Simulation summary

At the DFT-r2SCAN level, the (110) surface of Ag2AlBS4 [I-4] shows a γ_surf of 0.69 J/m^2. At the DFT-r2SCAN level, the (01-3) surface of Mn4Fe3Al2 [P-1] shows a γ_surf of 1.85 J/m^2. At the r²SCAN+rVV10 level, the RbCuTe₂ (110) surface [P2₁/c] shows a γ_surf of 0.26 J/m^2. According to DFT-r2SCAN, the PtICl (11̄0) surface [P1̄] has a γ_surf of 0.04 J/m^2. At the r²SCAN+rVV10 level, the pyrochlore Y₂Ti₂O₇ (111) surface [Fd3̄m] shows a γ_surf of 1.45 J/m^2. According to DFT-r2SCAN, the (211) surface of Co2VSi [Fm-3m] has a γ_surf of 2.58 J/m^2. At the DFT-r2SCAN level, the MnGaF₅ (102̄) surface [C2/c] shows a γ_surf of 0.47 J/m^2. According to DFT-r2SCAN, the Fe₁₃Co₃ (100) surface [Pm3̄m] has a γ_surf of 2.65 J/m^2.